PBE predicts that rhombohedral Y2Os5B2 (R-3m, rhombohedral) has a volume of 15.1 Å³/atom.
r²SCAN gives monoclinic Si2B2O7 (C2, monoclinic) a formation energy of -2.79 eV/atom.
r2SCAN+U+rVV10 gives monoclinic MnGeF7 (P2_1, monoclinic) a formation energy of -2.62 eV/atom.
r2SCAN+rVV10 gives trigonal SnBr2 (P-3m1, trigonal) a net magnetic moment of 0.00 μB/atom.